First-principles data

According to DFT (PBEsol), an isolated sheet of BiSbS3 has a lowest q = 0 optical phonon frequency ν_opt (minus sign if imaginary) of 49.54 cm⁻¹.

At the EAM (force field) level, CoPtPdNi [No. 99] shows a lowest q = 0 optical phonon frequency ν_opt (minus sign if imaginary) of 93.51 cm⁻¹.

At the GFN1-xTB (tight binding) level, SiGe [P3m1] (at 1 GPa) shows a lowest q = 0 optical phonon frequency ν_opt (minus sign if imaginary) of 47.09 cm⁻¹.

According to PET-OMat-S (machine-learned potential), ScBi2FeO6 [No. 146] (-0.75% uniaxial deformation along [0001]) (remark: not the ground state) has a lowest q = 0 optical phonon frequency ν_opt (minus sign if imaginary) of 82.72 cm⁻¹.

According to r2SCAN+rVV10, NbSe2 (niobium diselenide) [No. 166] has a lowest q = 0 optical phonon frequency ν_opt (minus sign if imaginary) of 150.1 cm⁻¹.

According to optB86b-vdW, Li2Sn [Fm-3m] has a lowest q = 0 optical phonon frequency ν_opt (minus sign if imaginary) of 274.7 cm⁻¹.

According to SevenNet-l3i5 (machine-learned potential), TiReSi [No. 189] (+2% uniaxial deformation along [0001]) has a lowest q = 0 optical phonon frequency ν_opt (minus sign if imaginary) of 82.74 cm⁻¹.

At the DFT (PBE) level, rutile germanium oxide (at 4.5 GPa) (remark: doubtful) shows a lowest q = 0 optical phonon frequency ν_opt (minus sign if imaginary) of 137.7 cm⁻¹.

At the MACE-MPA-0 (machine-learned potential) level, BiTaO2Se2 [No. 65] shows a lowest q = 0 optical phonon frequency ν_opt (minus sign if imaginary) of -48.76 cm⁻¹.

At the Stillinger-Weber (force field) level, Cd3ZnSe4 [No. 8] shows a lowest q = 0 optical phonon frequency ν_opt (minus sign if imaginary) of 57.46 cm⁻¹.

According to GFN1-xTB (tight binding), SnGeSi6 [P-42m] (at 1.5 GPa) has a lowest q = 0 optical phonon frequency ν_opt (minus sign if imaginary) of 55.49 cm⁻¹.

According to PET-OMat-S (machine-learned potential), Ag6InSn [P4/mmm] has a lowest q = 0 optical phonon frequency ν_opt (minus sign if imaginary) of 57.27 cm⁻¹.

At the SevenNet-0 (machine-learned potential) level, WIrCoAl [P4mm] (remark: doubtful: it relaxed to a cell whose proportions differ from the given one's by over 8%) shows a lowest q = 0 optical phonon frequency ν_opt (minus sign if imaginary) of 74.82 cm⁻¹.

According to PET-OMat-S (machine-learned potential), TiTa2CN2 [No. 187] has a lowest q = 0 optical phonon frequency ν_opt (minus sign if imaginary) of 106.8 cm⁻¹.

According to DFT-LDA, a sheet of MoTe2 (-1.2% biaxial strain in its plane) has a lowest q = 0 optical phonon frequency ν_opt (minus sign if imaginary) of 119.8 cm⁻¹.

According to MACE-MPA-0 (machine-learned potential), MgZn3S2Se2 [No. 156] (under uniaxial strain of -2.25% in the [0001] direction, other dimensions fixed) has a lowest q = 0 optical phonon frequency ν_opt (minus sign if imaginary) of 42.90 cm⁻¹.

According to MACE-MPA-0+D3(BJ) (machine-learned potential), 2H-WSe2 [P63/mmc] has a lowest q = 0 optical phonon frequency ν_opt (minus sign if imaginary) of 22.46 cm⁻¹.

At the DFT (PBE) level, a sheet of MoSSe shows a lowest q = 0 optical phonon frequency ν_opt (minus sign if imaginary) of 128.5 cm⁻¹.

At the SevenNet-l3i5 (machine-learned potential) level, Cu2GaAlO4 [No. 164] shows a lowest q = 0 optical phonon frequency ν_opt (minus sign if imaginary) of 61.02 cm⁻¹.

According to DFT-LDA, In3GaAs3Sb [No. 38] has a lowest q = 0 optical phonon frequency ν_opt (minus sign if imaginary) of 28.48 cm⁻¹.

At the SevenNet-l3i5 (machine-learned potential) level, SrAlP [P4/nmm] shows a lowest q = 0 optical phonon frequency ν_opt (minus sign if imaginary) of 51.85 cm⁻¹.

According to PET-OMAD-S (machine-learned potential), Li2SnMoO6 [No. 148] (-4.5% biaxial strain in (0001), no Poisson relaxation) has a lowest q = 0 optical phonon frequency ν_opt (minus sign if imaginary) of 169.2 cm⁻¹.

At the DFT-LDA level, In4PAs3 [No. 215] shows a lowest q = 0 optical phonon frequency ν_opt (minus sign if imaginary) of 52.36 cm⁻¹.

At the DFT-LDA level, Cr2Tl [No. 139] (+0.5% uniaxial deformation along [001]) shows a lowest q = 0 optical phonon frequency ν_opt (minus sign if imaginary) of 121.2 cm⁻¹.